amorphous In-Ga oxide (In:Ga = 2:1), O atom (bonded to 3 In; to 4 In without the defect; 3.14 Å from the defect) at an O vacancy (charge 0; the missing O was bonded to 2 In and 1 Ga; nearest metals In at 1.7 Å, In at 1.9 Å, Ga at 2.0 Å, In at 3.6 Å and In at 3.8 Å) by r2SCAN (remark: not checked against measurements; a learned potential made the glass; with the core hole its sign may differ) → O 1s binding energy shift in the initial-state approximation, relative to the O mean in the pristine film -0.38 eV, initial-state contribution to the O 1s binding energy shift, referenced to the same atom with no defect present -0.24 eV
amorphous In-Zn mixed oxide with a molar In-to-Zn ratio of 1:5, O atom (bonded to 4 Zn; 3.23 Å from the defect) at an O vacancy holding one H (charge -1; as H on metal; the missing O was bonded to 1 In and 3 Zn; nearest metals Zn at 1.9 Å, Zn at 2.0 Å, Zn at 2.1 Å, In at 2.6 Å and Zn at 3.1 Å) by r2SCAN (remark: not checked against measurements; a learned potential made the glass; metals trap two of the electrons, and in HSE06 such forms are almost never as stable as charge +1; without the cell's charged background, about 0.2 eV higher per unit of positive charge; with the core hole its sign may differ) → O 1s binding energy shift in the initial-state approximation, relative to the O mean in the pristine film -0.10 eV, initial-state contribution to the O 1s binding energy shift, referenced to the same atom with no defect present 0.29 eV
amorphous In-Ga mixed oxide with a molar In-to-Ga ratio of 1:2, O atom (bonded to 2 In and 1 Ga; 2.77 Å from the defect) at an O vacancy (charge 0; the missing O was bonded to 2 In and 1 Ga; nearest metals Ga at 1.6 Å, In at 1.7 Å, In at 2.7 Å, In at 2.9 Å and Ga at 3.4 Å) by r2SCAN (remark: not checked against measurements; a learned potential made the glass; with the core hole its sign may differ) → O 1s binding energy shift in the initial-state approximation, relative to the O mean in the pristine film -0.53 eV, initial-state contribution to the O 1s binding energy shift, referenced to the same atom with no defect present 0.01 eV
amorphous Ga-Zn mixed oxide with a molar Ga-to-Zn ratio of 5:1, O atom (bonded to 3 Ga; 2.73 Å from the defect) at an O vacancy with one H 2.0 Å away (charge -1; as H on metal; the missing O was bonded to 3 Ga; the metals nearest to the vacant site are Ga at 1.2 Å, Ga at 1.5 Å, Ga at 2.9 Å, Ga at 3.3 Å and Ga at 3.5 Å) by r2SCAN (remark: not checked against measurements; a learned potential made the glass; metals trap two of the electrons; includes a lasting rearrangement of the glass; without the cell's charged background, about 0.2 eV higher per unit of positive charge; with the core hole its sign may differ) → O 1s binding energy shift in the initial-state approximation, relative to the O mean in the pristine film 0.13 eV, initial-state contribution to the O 1s binding energy shift, referenced to the same atom with no defect present -0.42 eV
amorphous InGaZnO_x (In/Ga/Zn molar ratio 1/1/2), O atom (bonded to 1 In and 2 Ga; 2.63 Å from the defect) at an O vacancy with one H 2.1 Å away (charge -1; as H on metal; the missing O was bonded to 2 Ga and 1 Zn; the metals nearest to the vacant site are Ga at 1.4 Å, Ga at 1.4 Å, Zn at 2.1 Å, In at 3.1 Å and Zn at 3.1 Å) by r2SCAN (remark: not checked against measurements; a learned potential made the glass; metals trap two of the electrons, and in HSE06 such forms are almost never as stable as charge +1; without the cell's charged background, about 0.2 eV higher per unit of positive charge; with the core hole its sign may differ) → O 1s binding energy shift in the initial-state approximation, relative to the O mean in the pristine film 0.15 eV, initial-state contribution to the O 1s binding energy shift, referenced to the same atom with no defect present 0.23 eV
non-crystalline In₂O₃, O atom (bonded to 4 In; 3.46 Å from the defect) at interstitial H (charge -1; as a hydroxyl; nearest metals In at 2.6 Å, In at 2.7 Å, In at 2.8 Å, In at 3.5 Å and In at 3.6 Å) by r2SCAN (remark: not checked against measurements; a learned potential made the glass; the structure isn't a minimum in HSE06; it may ionize in a larger cell; metals trap two of the electrons, and in HSE06 such forms are almost never as stable as charge +1; includes a lasting rearrangement of the glass; without the cell's charged background, about 0.2 eV higher per unit of positive charge; with the core hole its sign may differ) → O 1s binding energy shift in the initial-state approximation, relative to the O mean in the pristine film 0.33 eV, initial-state contribution to the O 1s binding energy shift, referenced to the same atom with no defect present 0.22 eV
amorphous Ga-Zn mixed oxide with a molar Ga-to-Zn ratio of 1:2, O atom (bonded to 4 Zn; 3.38 Å from the defect) at an O vacancy (charge +2; the missing O was bonded to 4 Zn; nearest metals Zn at 2.4 Å, Zn at 2.5 Å, Zn at 2.7 Å, Zn at 2.8 Å and Zn at 3.2 Å) by r2SCAN (remark: not checked against measurements; a learned potential made the glass; without the cell's charged background, about 0.2 eV higher per unit of positive charge; with the core hole its sign may differ) → O 1s binding energy shift in the initial-state approximation, relative to the O mean in the pristine film -0.01 eV, initial-state contribution to the O 1s binding energy shift, referenced to the same atom with no defect present 0.10 eV
amorphous InGaZnO_x (In/Ga/Zn molar ratio 4/2/3), O atom (bonded to 2 In and 1 Ga; 3.18 Å from the defect) at an O vacancy with one H 3.5 Å away (charge -1; as H on metal; the missing O was bonded to 3 In and 1 Zn; the metals nearest to the vacant site are In at 1.9 Å, In at 2.2 Å, In at 2.2 Å, In at 2.4 Å and Zn at 2.9 Å) by r2SCAN (remark: not checked against measurements; a learned potential made the glass; it may ionize in a larger cell; metals trap two of the electrons, and in HSE06 such forms are almost never as stable as charge +1; without the cell's charged background, about 0.2 eV higher per unit of positive charge; with the core hole its sign may differ) → O 1s binding energy shift in the initial-state approximation, relative to the O mean in the pristine film -0.76 eV, initial-state contribution to the O 1s binding energy shift, referenced to the same atom with no defect present -0.47 eV
amorphous In-Ga oxide (In:Ga = 1:1), O atom (bonded to 1 In and 2 Ga; 2.99 Å from the defect) at an O vacancy holding one H (charge -1; as H on metal; the missing O was bonded to 3 In and 1 Ga; nearest metals In at 1.6 Å, Ga at 1.7 Å, In at 2.4 Å, In at 2.4 Å and Ga at 3.6 Å) by r2SCAN (remark: not checked against measurements; a learned potential made the glass; metals trap two of the electrons, and in HSE06 such forms are almost never as stable as charge +1; without the cell's charged background, about 0.2 eV higher per unit of positive charge; with the core hole its sign may differ) → O 1s binding energy shift in the initial-state approximation, relative to the O mean in the pristine film 0.33 eV, initial-state contribution to the O 1s binding energy shift, referenced to the same atom with no defect present -0.03 eV
amorphous In-Zn mixed oxide with a molar In-to-Zn ratio of 1:2, O atom (bonded to 1 In and 3 Zn; 3.58 Å from the defect) at interstitial H (charge -1; as a hydroxyl; nearest metals Zn at 2.5 Å, Zn at 2.7 Å, In at 2.8 Å, Zn at 2.8 Å and In at 3.1 Å) by r2SCAN (remark: not checked against measurements; a learned potential made the glass; it may ionize in a larger cell; metals trap two of the electrons, and in HSE06 such forms are almost never as stable as charge +1; includes a lasting rearrangement of the glass; without the cell's charged background, about 0.2 eV higher per unit of positive charge; with the core hole its sign may differ) → O 1s binding energy shift in the initial-state approximation, relative to the O mean in the pristine film 0.40 eV, initial-state contribution to the O 1s binding energy shift, referenced to the same atom with no defect present -0.26 eV
amorphous InGaZnO_x (In/Ga/Zn molar ratio 3/1/2), O atom (bonded to 1 In, 1 Ga and 1 Zn; 3.45 Å from the defect) at an O vacancy holding one H (charge -1; as H on metal; the missing O was bonded to 1 In and 2 Zn; nearest metals Zn at 1.8 Å, Zn at 2.0 Å, In at 2.1 Å, In at 3.3 Å and Ga at 3.4 Å) by r2SCAN (remark: not checked against measurements; a learned potential made the glass; it may ionize in a larger cell; metals trap two of the electrons, and in HSE06 such forms are almost never as stable as charge +1; without the cell's charged background, about 0.2 eV higher per unit of positive charge; with the core hole its sign may differ) → O 1s binding energy shift in the initial-state approximation, relative to the O mean in the pristine film -0.39 eV, initial-state contribution to the O 1s binding energy shift, referenced to the same atom with no defect present -0.16 eV
amorphous In-Ga-Zn oxide (In:Ga:Zn = 1:2:1), O atom (bonded to 2 In and 2 Ga; 3.42 Å from the defect) at an O vacancy (charge +2; the missing O was bonded to 1 In, 1 Ga and 2 Zn; nearest metals Ga at 2.5 Å, In at 2.6 Å, Zn at 2.6 Å, Zn at 3.4 Å and Ga at 3.5 Å) by r2SCAN (remark: not checked against measurements; a learned potential made the glass; without the cell's charged background, about 0.2 eV higher per unit of positive charge; with the core hole its sign may differ) → O 1s binding energy shift in the initial-state approximation, relative to the O mean in the pristine film 0.15 eV, initial-state contribution to the O 1s binding energy shift, referenced to the same atom with no defect present -0.04 eV
amorphous In-Zn mixed oxide with a molar In-to-Zn ratio of 2:1, O atom (bonded to 3 In and 1 Zn; 3.16 Å from the defect) at an O vacancy (charge +2; the missing O was bonded to 3 In and 1 Zn; nearest metals In at 2.3 Å, In at 2.5 Å, In at 2.6 Å, In at 2.8 Å and Zn at 2.9 Å) by r2SCAN (remark: not checked against measurements; a learned potential made the glass; includes a lasting rearrangement of the glass; without the cell's charged background, about 0.2 eV higher per unit of positive charge; with the core hole its sign may differ) → O 1s binding energy shift in the initial-state approximation, relative to the O mean in the pristine film 0.30 eV, initial-state contribution to the O 1s binding energy shift, referenced to the same atom with no defect present -0.01 eV
amorphous Ga-Zn mixed oxide with a molar Ga-to-Zn ratio of 2:1, O atom (bonded to 2 Ga and 1 Zn; 3.77 Å from the defect) at an O vacancy with one H 2.8 Å away (charge -1; as H on metal; the missing O was bonded to 2 Ga and 1 Zn; the metals nearest to the vacant site are Ga at 1.5 Å, Ga at 1.5 Å, Zn at 2.6 Å, Ga at 3.5 Å and Zn at 3.5 Å) by r2SCAN (remark: not checked against measurements; a learned potential made the glass; metals trap two of the electrons; without the cell's charged background, about 0.2 eV higher per unit of positive charge; with the core hole its sign may differ) → O 1s binding energy shift in the initial-state approximation, relative to the O mean in the pristine film 0.08 eV, initial-state contribution to the O 1s binding energy shift, referenced to the same atom with no defect present -0.20 eV
amorphous InGaZnO_x (In/Ga/Zn molar ratio 3/2/1), O atom (neighbours Ga at 1.84 Å (which has 4 O), In at 2.12 Å (5 O), In at 2.21 Å (6 O); 2.47 Å from the defect) at an O vacancy (charge 0; the missing O was bonded to 2 In and 2 Ga; nearest metals Ga at 1.7 Å, Ga at 1.8 Å, In at 2.0 Å, In at 2.4 Å and In at 3.5 Å) by r2SCAN (remark: not checked against measurements; a learned potential made the glass; includes a lasting rearrangement of the glass; with the core hole its sign may differ) → O 1s binding energy shift in the initial-state approximation, relative to the O mean in the pristine film 0.50 eV, initial-state contribution to the O 1s binding energy shift, referenced to the same atom with no defect present 1.04 eV
amorphous In-Ga-Zn oxide (In:Ga:Zn = 1:3:2), O atom (bonded to 1 In, 1 Ga and 2 Zn; 2.83 Å from the defect) at an O vacancy (charge 0; the missing O was bonded to 2 Ga and 1 Zn; nearest metals Ga at 1.5 Å, Ga at 1.5 Å, Zn at 2.0 Å, Ga at 2.9 Å and Zn at 3.5 Å) by r2SCAN (remark: not checked against measurements; a learned potential made the glass; with the core hole its sign may differ) → O 1s binding energy shift in the initial-state approximation, relative to the O mean in the pristine film 0.23 eV, initial-state contribution to the O 1s binding energy shift, referenced to the same atom with no defect present 0.10 eV
amorphous In-Ga mixed oxide with a molar In-to-Ga ratio of 1:5, O atom (neighbours Ga at 1.93 Å (which has 5 O), Ga at 1.95 Å (5 O), In at 2.08 Å (5 O), Ga at 2.29 Å (5 O); 2.43 Å from the defect) at interstitial H (charge -1; as H on metal; nearest metals Ga at 1.5 Å, In at 2.2 Å, Ga at 2.7 Å, Ga at 3.1 Å and Ga at 3.2 Å) by r2SCAN (remark: not checked against measurements; a learned potential made the glass; usually not the lowest form at this charge; without the cell's charged background, about 0.2 eV higher per unit of positive charge; with the core hole its sign may differ) → O 1s binding energy shift in the initial-state approximation, relative to the O mean in the pristine film -0.43 eV, initial-state contribution to the O 1s binding energy shift, referenced to the same atom with no defect present -0.74 eV
amorphous InGaZnO_x (In/Ga/Zn molar ratio 1/1/4), O atom (bonded to 2 Ga and 2 Zn; to 2 Ga and 1 Zn without the defect; 2.80 Å from the defect) at an O vacancy with one H 3.8 Å away (charge -1; as H on metal; the missing O was bonded to 1 In, 1 Ga and 2 Zn; the metals nearest to the vacant site are Zn at 1.6 Å, In at 1.6 Å, Zn at 2.1 Å, Zn at 2.4 Å and Ga at 2.9 Å) by r2SCAN (remark: not checked against measurements; a learned potential made the glass; it may ionize in a larger cell; metals trap two of the electrons, and in HSE06 such forms are almost never as stable as charge +1; without the cell's charged background, about 0.2 eV higher per unit of positive charge; with the core hole its sign may differ) → O 1s binding energy shift in the initial-state approximation, relative to the O mean in the pristine film -0.03 eV, initial-state contribution to the O 1s binding energy shift, referenced to the same atom with no defect present -0.13 eV
amorphous InGaZnO_x (In/Ga/Zn molar ratio 2/1/3), O atom (bonded to 1 In, 1 Ga and 1 Zn; 2.69 Å from the defect) at an O vacancy with one H 2.2 Å away (charge -1; as H on metal; the missing O was bonded to 1 Ga and 2 Zn; the metals nearest to the vacant site are In at 1.6 Å, In at 1.8 Å, Ga at 2.5 Å, Zn at 2.6 Å and Zn at 3.2 Å) by r2SCAN (remark: not checked against measurements; a learned potential made the glass; the structure isn't a minimum in HSE06; metals trap two of the electrons, and in HSE06 such forms are almost never as stable as charge +1; includes a lasting rearrangement of the glass; without the cell's charged background, about 0.2 eV higher per unit of positive charge; with the core hole its sign may differ) → O 1s binding energy shift in the initial-state approximation, relative to the O mean in the pristine film -0.30 eV, initial-state contribution to the O 1s binding energy shift, referenced to the same atom with no defect present -0.07 eV
amorphous In-Zn oxide (In:Zn = 1:3), O atom (bonded to 4 Zn; 2.65 Å from the defect) at an O vacancy with one H 3.9 Å away (charge -1; as H on metal; the missing O was bonded to 1 In and 3 Zn; the metals nearest to the vacant site are Zn at 1.5 Å, Zn at 1.7 Å, Zn at 1.8 Å, Zn at 2.6 Å and Zn at 2.9 Å) by r2SCAN (remark: not checked against measurements; a learned potential made the glass; metals trap two of the electrons, and in HSE06 such forms are almost never as stable as charge +1; without the cell's charged background, about 0.2 eV higher per unit of positive charge; with the core hole its sign may differ) → O 1s binding energy shift in the initial-state approximation, relative to the O mean in the pristine film 0.29 eV, initial-state contribution to the O 1s binding energy shift, referenced to the same atom with no defect present 0.35 eV
amorphous In-Zn mixed oxide with a molar In-to-Zn ratio of 5:1, O atom (bonded to 3 In and 1 Zn; 2.99 Å from the defect) at an O vacancy (charge +2; the missing O was bonded to 3 In; nearest metals In at 2.3 Å, In at 2.5 Å, In at 3.0 Å, In at 3.6 Å and In at 3.7 Å) by r2SCAN (remark: not checked against measurements; a learned potential made the glass; includes a lasting rearrangement of the glass; without the cell's charged background, about 0.2 eV higher per unit of positive charge; with the core hole its sign may differ) → O 1s binding energy shift in the initial-state approximation, relative to the O mean in the pristine film 0.31 eV, initial-state contribution to the O 1s binding energy shift, referenced to the same atom with no defect present 0.18 eV
amorphous InGaZnO_x (In/Ga/Zn molar ratio 1/4/1), O atom (bonded to 3 Ga; 1.62 Å from the defect) at interstitial H (charge -1; as a hydroxyl; nearest metals Zn at 2.4 Å, Ga at 2.4 Å, Ga at 2.4 Å, Ga at 2.5 Å and Ga at 2.7 Å) by r2SCAN (remark: not checked against measurements; a learned potential made the glass; metals trap two of the electrons, and in HSE06 such forms are almost never as stable as charge +1; includes a lasting rearrangement of the glass; without the cell's charged background, about 0.2 eV higher per unit of positive charge; with the core hole its sign may differ) → O 1s binding energy shift in the initial-state approximation, relative to the O mean in the pristine film 0.59 eV, initial-state contribution to the O 1s binding energy shift, referenced to the same atom with no defect present 0.29 eV
amorphous In-Ga-Zn oxide (In:Ga:Zn = 3:1:1), O atom (bonded to 1 In, 1 Ga and 1 Zn; 2.73 Å from the defect) at an O vacancy (charge +2; the missing O was bonded to 2 In and 2 Zn; nearest metals Zn at 2.1 Å, In at 2.2 Å, In at 2.4 Å, Zn at 3.1 Å and In at 3.8 Å) by r2SCAN (remark: not checked against measurements; a learned potential made the glass; without the cell's charged background, about 0.2 eV higher per unit of positive charge; with the core hole its sign may differ) → O 1s binding energy shift in the initial-state approximation, relative to the O mean in the pristine film 0.12 eV, initial-state contribution to the O 1s binding energy shift, referenced to the same atom with no defect present 0.12 eV
amorphous InGaZnO_x (In/Ga/Zn molar ratio 2/3/1), O atom (bonded to 1 In and 2 Ga; 2.80 Å from the defect) at an O vacancy holding one H (charge +1; as H on metal; the missing O was bonded to 2 Ga and 1 Zn; nearest metals Ga at 1.7 Å, Zn at 2.2 Å, Ga at 2.2 Å, Zn at 2.8 Å and Ga at 3.2 Å) by r2SCAN (remark: not checked against measurements; a learned potential made the glass; includes a lasting rearrangement of the glass; without the cell's charged background, about 0.2 eV higher per unit of positive charge; with the core hole its sign may differ) → O 1s binding energy shift in the initial-state approximation, relative to the O mean in the pristine film 0.43 eV, initial-state contribution to the O 1s binding energy shift, referenced to the same atom with no defect present 0.37 eV